Simulation summary

crystal  symmetry  system  functional  remark  result
H2O* → OH* + H* on Mo(110) precovered with 2.9 (CH3)3CN/nm²  -  1.75 nm² cell  harmonic transition-state theory on RPBE//rev-vdW-DF2  any barrier to entering the layer is left out  log10(s_r) at 300 °C, with s_r the reactive sticking coefficient without blocking by the layer -6.2
2H-aluminum nitride  -  defect pair of interstitial hydrogen and calcium replacing aluminum, charge +1, spin 1/2, about C1 symmetry, nucleus: N with 4 Al at 1.85 to 1.90 Å, 2.82 Å from the atom with the most spin  r2SCAN on HSE06 geometries  -  quadrupolar coupling constant C_Q for nitrogen-14 0.19 MHz; Voronoi atomic spin population ρ 0.063 electrons
amorphous phase of In-Ga-Zn-O with 3:2:1 cation stoichiometry  -  O atom (bonded to 3 In at 2.09 to 2.14 Å), defect-free, quenched sample 4  LAK on r2SCAN geometries  such values missed their lab check; a learned potential made the glass  ¹⁷O C_Q 4.45 MHz
CH3NH2* → CH2NH2* + H* on the Si-terminated Mo5Si3(110) surface  -  -  rev-vdW-DF2  this method missed its lab check  E_TS − E_IS, with the adsorbed reactant as initial state 0.91 eV; transition-state energy relative to the gas-phase reactant -0.18 eV
ZB GaN containing 25% chromium (cation basis)  -  stress-free, one quasi-random Ga36Cr12N48 cell  PBEsol  not checked against measurements  lattice parameter a 4.488 Å
Zr at an Al site of the [001] Σ5 (310) symmetric tilt grain boundary in θ-CuAl2  -  substituting on the most compressed Al site, one solute atom per 0.91 nm²  r2SCAN  not checked against measurements  energy change on moving the solute from a substitutional site in bulk CuAl2 to the segregation site 1.29 eV
a-WO3  -  reaction W-O + HCl → W-Cl + H-O of one molecule with one W-O bond, lowest found in a search over such bonds  r2SCAN+rVV10  this method missed its lab check on reaction energies; a learned potential made the glass; its cells are open ones, with large voids; the search is unsure in glasses with a metal  overall reaction energy from the free gas molecule and guest-free glass to the product (negative if downhill) -1.27 eV
O vacancy with added N near the interface of SiO2 on the polar faces of GaN  -  0.7 Å into the amorphous SiO2 from interface 1, the Ga face, (0001), of GaN against SiO2  HISS  one site in one model; not checked against measurements  energy of reaction for passivation, with the atomic chemical potential fixed by N2 molecules and E_F at the centre of the GaN band gap (negative if energy is released) 0.01 eV; passivation energy ΔE_pass with NH3 as precursor and 3/2 H2 as by-product (negative = exothermic), E_F at midgap of GaN 1.24 eV
hydroxylated α-Al2O3(0001), with 15.3 bridging OH per nm²  -  band of the O-H stretch of hydrogen-bonded OH bonded to two Al (2 modes per cell) at the reacting site before the step O-H* + RuCp2 → O-Ru(C5H5)* + CpH, 1.4 nm² cell  rev-vdW-DF2  such values missed their lab check in r2SCAN+rVV10  mean harmonic wavenumber weighted by IR intensity 3428 cm^-1
the reaction AlClF* → AlF* + Cl* on Al/Ru-terminated RuAl(110)  -  -  optB88-vdW//rev-vdW-DF2  the same calculation in rev-vdW-DF2 missed its lab check  E_TS − E_IS, with the adsorbed reactant as initial state 0.16 eV
reactant complex of the gas-phase oxidative addition Ru(CH3)Cp(CO) + HBr → RuH(CH3)CpBr(CO)  -  singlet  ωB97X-D3(BJ)  -  ΔS with respect to the free reactants at 298 K and 1 bar -145.1 J/(mol K); net Hirshfeld charge on the first reactant moiety -0.18 e
ZB gallium(III) arsenide  -  platinum replacing gallium, in its lowest form at each charge  HSE06  the spin is unsure  (+1/0) charge transition level above the VBM at -1.5% hydrostatic volume change 0.204 eV; (+1/0) charge transition level above the VBM at +1.5% hydrostatic volume change 0.193 eV; charge transition level ε(+1/0) relative to the VBM at -2% biaxial strain in the (001) plane, most favorable defect orientation 0.395 eV; charge transition level ε(+1/0) relative to the VBM at +2% biaxial strain in the (001) plane, most favorable defect orientation 0.173 eV; defect level E(+1/0) − E_v in the most stable orientation, uniaxially stressed along [110] to -1% strain 0.204 eV
HfO2/SiO2/Si(001)  -  Hf atom (bonded to 6 O at 2.06 to 2.30 Å and 1 Hf at 3.82 Å; 2.0 Å from the defect's centre; 2.2 Å into the amorphous HfO2 from the SiO2/HfO2 interface nearest the channel's upper face) at an O vacancy (charge 0; 1.1 Å into the amorphous HfO2 from the SiO2/HfO2 interface nearest the channel's upper face) in a stack  HSE06 ΔSCF  atoms' shifts narrowly missed their lab check; one small model of the interface; without the defect, a final state kept from drawing electrons into an empty level; a final state kept from drawing electrons into an empty level; the frozen core made Hf's shifts 21% too large in test molecules  Hf 4f core-level shift relative to the same atom in the defect-free structure -0.53 eV
β-silicon nitride  P63/m, hexagonal  defect pair of a silicon-on-nitrogen antisite defect and aluminum replacing silicon, on the N site with 3 Si neighbours at a mean 1.73 Å, net spin 0 μB at charge 0 and 1 μB at charge -1, in a metastable form at charge -1  HSE06  one charge is never the lowest (negative U); the pair isn't bound at some charges; such barriers missed their lab check, and real ones can be far lower  classical electron capture barrier at charge 0 from the configuration coordinate diagram 0.02 eV; Marcus barrier height for electron trapping at the defect with charge 0 0.01 eV
gas-phase ion-pair formation e⁻ + CuF(hfac) → CuF⁺ + hfac⁻ + e⁻  -  hfac: hexafluoroacetylacetonato  PBE0-D3(BJ)//ωB97X-D3(BJ)  not checked against measurements  thermodynamic threshold energy at 0 K 9.68 eV
low quartz (silicon dioxide)  -  defect pair of interstitial copper and zirconium replacing silicon, charge +2, spin 1/2, about C1 symmetry, nucleus: O with 2 Si at 1.62 to 1.65 Å, 2.62 Å from the atom with the most spin  HSE06  -  PAW-sphere p spin population of the atom 0.010 electrons
H loss from adsorbed AlH(CH3)2 to give Al(CH3)2* and H* on the Al/Ni termination of NiAl(110) after preadsorption of 7.5 Cl atoms nm⁻²  -  0.94 nm² cell  harmonic transition-state theory on optB88-vdW//rev-vdW-DF2  the same calculation in rev-vdW-DF2 missed its lab check on clean surfaces' barriers; the saddle has no imaginary mode on a rigid slab; the saddle is mainly another motion than the bond's breaking  log10(s_r) at 300 °C, with s_r the reactive sticking coefficient without blocking by the layer 0.0
cubic diamond (carbon)  -  defect pair of a substitutional nitrogen dopant and a substitutional aluminum dopant, charge +1, spin 1/2, about Cs symmetry, nucleus: Al with 1 N at 1.76 Å and 3 C at 1.76 to 1.80 Å, part of the defect, 1.79 Å from the atom with the most spin  HSE06  probably depends on the cell's size; the isotropic part lacks core polarization  smallest-magnitude principal value of the ²⁷Al hyperfine tensor 0.09 MHz; ²⁷Al principal hyperfine constant A_ii (middle in magnitude) -64.1 MHz; principal ²⁷Al hyperfine coupling of largest magnitude -66.2 MHz
tetragonal (P42/nmc) Hf0.5Zr0.5O2 co-doped with 9.38 at.% Ga and 9.38 at.% P (cation basis)  -  stress-free, one quasi-random Hf13Zr13Ga3P3O64 cell  r2SCAN  the same calculation in r2SCAN+rVV10 missed its lab check; the tetragonal cell is distorted, and is tetragonal only on average  mean strain-clamped static permittivity, electronic plus ionic 28.6; lowest principal clamped static permittivity ε^S 23.2; ε_2^S (static, ε_1^S ≤ ε_2^S ≤ ε_3^S, principal values) 25.8; largest eigenvalue of the static dielectric tensor at fixed strain 36.9
a-InZnO (In:Zn = 1:2)  -  O atom (neighbours Zn at 2.02 Å (which has 4 O), Zn at 2.04 Å (4 O), In at 2.09 Å (5 O), In at 2.16 Å (6 O)), defect-free, quenched sample 1, 1 eV broadening, energy scale calibrated to ZnO's measured peak  LAK with a full core hole on r2SCAN geometries  such values missed their lab check; a learned potential made the glass  O K-edge onset energy (σ = 0.25 Mb) 532.14 eV; intensity-weighted mean energy of the O K-edge absorption (528–548 eV) 538.45 eV; E_peak (O K-edge XAS, peak 1 of 3) 534.0 eV; hν at the 2nd of 3 O K-edge absorption maxima 537.2 eV; O K-edge absorption peak energy (3rd of 3 peaks) 545.8 eV
Si(100)-(2×1) with OH- and H-capped dimer ends, the OH ends all on one side of the row  -  recoil ejection of Si from the surface, kick along the outward normal to the Si atom, which has 4 Si-Si bonds to the surface and lies 3.26 Å below the highest atom, 1.18 nm² cell at 0 K  r2SCAN molecular dynamics  not checked against measurements  outward kinetic energy of escaped silicon (estimated, 14.11 eV recoil) 1.22 eV; outward kinetic energy of escaped silicon (estimated, 16.16 eV recoil) 3.47 eV
Ti(N(CH3)2)2Cl2 adsorbed on Si-terminated C54-TiSi2(111) precovered with 8.8 Cl per nm²  -  1.36 nm² cell  optB88-vdW//rev-vdW-DF2  the same calculation in rev-vdW-DF2 missed its lab check on clean surfaces; the surface itself rearranges; the layer rearranges into a lower form than its reference; the search may have missed a lower arrangement of the layer; may include a further rebuilding of the surface  surface binding energy of the adsorbate, E_b (negative if bound) -0.78 eV
tetragonal rutile stannic oxide  -  palladium replacing tin, charge -1, spin 1/2, about C2h symmetry, nucleus: Sn with 6 O at 2.00 to 2.08 Å, 3.19 Å from the atom with the most spin, mean of 2 alike  HSE06  -  Voronoi atomic spin population ρ 0.002 electrons; net s-electron spin within the atom's projector augmented-wave sphere -0.002 electrons; PAW-sphere p spin population of the atom 0.002 electrons
reaction Ni(tmeda)Cl2(g) + 4/21 O3(g) → Ni(s) + 6/7 tmeda(g) + 2/7 HCN(g) + 4/7 CO(g) + 2 HCl(g)  -  tmeda: tetramethylethylenediamine  optB88-vdW//rev-vdW-DF2  this method missed its lab check, putting depositions too far uphill  reaction energy (electronic) 0.78 eV; Gibbs reaction energy at 200 °C, all gases at 1 bar each -1.49 eV; Gibbs reaction energy at 300 °C, all gases at 1 bar each -1.89 eV; Gibbs reaction energy at 400 °C, all gases at 1 bar each -2.29 eV
amorphous In-Ga oxide (In:Ga = 1:2)  -  O atom (bonded to 1 In and 1 Ga; to 1 In and 2 Ga without the defect; 3.61 Å from the defect) at an O vacancy (charge +2; the missing O was bonded to 1 In and 2 Ga; nearest metals Ga at 2.1 Å, Ga at 2.2 Å, In at 2.9 Å, In at 3.3 Å and Ga at 3.4 Å)  HSE06 on r2SCAN geometries  such values missed their lab check; a learned potential made the glass  ¹⁷O C_Q 5.10 MHz
Ti diffusion along the Σ5 (001) twist grain boundary in fcc Ir  -  -  r2SCAN  this method missed its lab check  E_m of the Ti–vacancy complex on Ir sites, ∥ [310] 1.55 eV; E_m of the Ti–vacancy complex on Ir sites, ∥ [-130] 1.57 eV; E_m^[310] (Ti interstitial/interstitialcy) 1.40 eV; E_m^[-130] (Ti interstitial/interstitialcy) 1.40 eV
first transition state for Ga–P bond cleavage in Ga(OH)2(H2O)-PH2 (GaP cluster model) by HBr in water  -  3 further explicit waters, etchant at 1 mol/L, its parts already together, a path on which the metal first binds the new group; at this point: Ga-Br forms  ωB97M-V/SMD//B3LYP-D4  the vibrations don't confirm a saddle  Wiberg index of the developing Ga···Br bond 0.24
gaseous WF3  -  name: tungsten trifluoride  binary-encounter-Bethe (BEB) theory on Hartree-Fock orbitals with an ωB97M-V threshold  not checked against measurements; a ground state's spin is unsure  electron-impact ionization rate constant (Maxwellian EEDF, T_e = 2 eV) 1.7e-16 m³/s; electron-impact ionization rate constant (Maxwellian EEDF, T_e = 3 eV) 1.2e-15 m³/s; electron-impact ionization rate constant (Maxwellian EEDF, T_e = 5 eV) 7.1e-15 m³/s; electron-impact ionization rate constant (Maxwellian EEDF, T_e = 10 eV) 3.9e-14 m³/s
monoclinic hafnia  P21/c, monoclinic  defect pair of sulfur replacing oxygen and lutetium replacing hafnium, charge 0, spin 1/2, on the O site with 3 Hf at a mean 2.08 Å, about C1 symmetry, nucleus: Hf with 6 O at 2.05 to 2.23 Å and 1 S at 2.44 Å, 2.44 Å from the atom with the most spin  HSE06  this charge is never the stable one; the isotropic part lacks core polarization  A_iso(¹⁷⁷Hf) 6.95 MHz; dipolar ¹⁷⁷Hf hyperfine coupling constant T (A∥ = a_iso + 2T) 2.83 MHz
amorphous phase of In-Ga-Zn-O with 2:3:1 cation stoichiometry  -  Ga atom (bonded to 4 O; 3.83 Å from the defect) at an O vacancy holding two H (charge +2; as one H on metal and a hydroxyl; the missing O was bonded to 2 In and 2 Ga; nearest metals Ga at 1.9 Å, Ga at 2.4 Å, In at 2.5 Å, In at 3.0 Å and In at 3.4 Å)  LAK on r2SCAN geometries  such values missed their lab check; a learned potential made the glass  C_Q (e²qQ/h) of ⁷¹Ga -19.9 MHz
BP:Si (F-43m, N_Si = 6.7×10²⁰ cm⁻³, 1.56% of P sites)  -  periodic array of neutral dopants, at the undoped r2SCAN lattice, no spin-orbit coupling  HSE06 on r2SCAN geometries  not checked against measurements  E_V − E_F (undoped host with the same number of holes in jellium) 0.234 eV
reaction AlH2(Cp)* → AlH(Cp)* + H* on Al-terminated Ni2Al3(10-11)  -  -  harmonic transition-state theory on RPBE//rev-vdW-DF2  an adsorbate's ring lies on the surface, and has nearly left its metal  log10 k_f(200 °C) in s⁻¹ 13.0; log10 k_f(300 °C) in s⁻¹ 13.1; log10 k_f(400 °C) in s⁻¹ 13.1